When the (110) surface of CN2Zn (I-42d, tetragonal) (12.4 Å thick film) is calculated with EV93, the calculated smallest direct gap is 3.813 eV. We ran DFT-r2SCAN on a neutral S vacancy (site 4 of 4) in Mg2Zn3S4Se (Imm2) (30-atom cell, from the pure elements) and found that its formation energy is 4.20 eV. We ran DFT-r2SCAN on AlBi4InSr2 (Pmma, orthorhombic) and found that its volume is 30.6 Å³ per atom. We ran HISS on the (11-20) surface of Ba4SSe3 (R-3m) (4.6 Å film) and found that its ionization potential is 5.01 eV. We ran DFT-r2SCAN on the (101) surface of BiO2Pr2 (I4/mmm, tetragonal) (3.8 Å thick film) and found that its surface energy is 0.75 J/m². We ran DFT-HSE06 on the (100) surface of GeLaRu2Si (I4mm, tetragonal) (4.2 Å thick film) and found that its calculated band gap is 0.00 eV. We ran DFT-r2SCAN on a neutral B interstitial in BMgRh3 (Amm2, orthorhombic) (30 atoms per supercell) and found that its density of states within about 0.4 eV of the Fermi level is 0.568 states/eV per atom. When a neutral S interstitial in SSiY2 (I4_1/amd, tetragonal) (32 atoms per supercell) is calculated with DFT-r2SCAN, the largest shift of a host atom is 0.323 Å. When a neutral vacancy on the Se sublattice (site 1 of 4) in Mo3S4Se4Ti (P3m1, trigonal) (36 atoms per supercell) is calculated with DFT (LDA), the density of states within about 0.4 eV of the Fermi level is 0.256 states/eV per atom. When a neutral O interstitial in Cs2PbCl6 (P-3) (27-atom cell) is calculated with DFT-PBEsol, the calculated widest gap near the Fermi level is 2.278 eV and the calculated gap between filled and empty levels is 0.873 eV. We ran DFT-HSE06 on the (100) surface of Ag3Cl4Li (I-42m, tetragonal) (11.6 Å thick film) and found that its surface energy is 0.28 J/m². When the (100) surface of CaCo2P2 (P4/nmm) (15.4 Å film) is calculated with DFT-r2SCAN, the work function is 3.83 eV. We ran DFT-r2SCAN on a Na-for-Hf substitution in B1 CHf (sublattice concentration 1/16) and found that its substitution energy is 7.24 eV. We ran PET-OMAD-S (machine-learned potential) on LiSrBi (P4/nmm) (remark: without LO-TO splitting) and found that its highest zone-center phonon frequency is 341 cm⁻¹. When the (010) surface of Al3Ir (Cmcm, orthorhombic) (9.5 Å thick film) is calculated with DFT-PBEsol, the calculated band gap is 0.00 eV. We ran r2SCAN+D3(BJ) on Hf5SSe9 (Cm) and found that its volume is 24.8 Å³ per atom. When Ge2NiY (Cmcm, orthorhombic) is calculated with DFT-r2SCAN, the lattice constant a is 4.094 Å, the lattice constant b is 16.64 Å, the lattice constant c is 4.131 Å, the density is 6.913 g/cm³, the mean distance to the nearest neighbour is 2.512 Å and the shortest distance between two atoms is 2.285 Å. When Ag4Al2CoMnS8 (C2, monoclinic) is calculated with optPBE-vdW, the net magnetic moment is 0.39 μB per atom. We ran DFT-PBEsol on the (100) surface of LaVNiP2 (I-4m2) (5.7 Å film) and found that its surface energy is 1.76 J/m². We ran TM on CuNiSe8Zn4 (F-43m, cubic) and found that its density of states within about 0.4 eV of the Fermi level is 0.769 states/eV per atom. When a neutral vacancy on the W sublattice (site 3 of 3) in MoO8W3 (Cm, monoclinic) (36 atoms per supercell) is calculated with PBEsol+DMFT, the largest lasting moment of a d shell in the paramagnet is 0.012 μB and the largest instantaneous moment of a d shell is 1.589 μB. When In substituting for Zn in SrPtZn (P-6m2) (1 in 8) is calculated with DFT-HSE06, the substitution energy is 0.12 eV. We ran DFT-r2SCAN on Fe6IrSn (C2/m, monoclinic) and found that its calculated band gap is 0.00 eV. When a Mo-for-Fe substitution in FePd3 (P6_3/mmc, hexagonal) (sublattice concentration 1/6) is calculated with DFT-PBEsol, the substitution energy is -0.05 eV. We ran r2SCAN+rVV10+SOC on a neutral vacancy on the Zr sublattice (15-fold site) in Pd2Zn7Zr3 (C2/m, monoclinic) (36 atoms per supercell) and found that its density of states within about 0.4 eV of the Fermi level is 0.668 states/eV per atom. When Ir5NbTa4 (P4/mmm, tetragonal) is calculated with PET-OMat-S (machine-learned potential), the formation energy is -0.58 eV per atom. When AgAl4Ca2Ga3 (P-4m2, tetragonal) is calculated with DFT (LDA), the density of states within about 0.4 eV of the Fermi level is 0.285 states/eV per atom. We ran DD-r2SCANH on a P-for-N substitution in GeN4SiZn2 (I-42m, tetragonal) (sublattice concentration 1/16) and found that its calculated widest gap near the Fermi level is 2.293 eV and its calculated gap between filled and empty levels is 2.293 eV. We ran DFT-r2SCAN on a Hg-for-Ag substitution in delafossite AgGaO2 (R-3m, rhombohedral) (dopant: Hg, 14.3%) and found that its lattice constant a is 2.988 Å, its lattice constant c is 18.84 Å, its mean distance from the doped site to its 2 nearest neighbours is 2.233 Å and its change in volume per atom is 1.437 %. When a Se-for-N substitution (site 1 of 7) in N7NbTi5Zr (Cm, monoclinic) (sublattice concentration 1/21) is calculated with DFT-r2SCAN, the lattice constant a is 10.26 Å, the lattice constant b is 3.087 Å, the lattice constant c is 9.258 Å, the mean distance from the doped site to its 6 nearest neighbours is 2.420 Å and the change in volume per atom is 3.548 %. When BaSrHfZrO6 (P21) is calculated with DFT-PBEsol, the lattice constant a is 5.846 Å, the lattice constant b is 5.840 Å and the lattice constant c is 8.229 Å. When a neutral vacancy on the Zr sublattice (site 1 of 2) in N5NbZr4 (R-3m, rhombohedral) (30 atoms per supercell, pure elements as reference) is calculated with DFT-r2SCAN, the formation energy is 2.47 eV.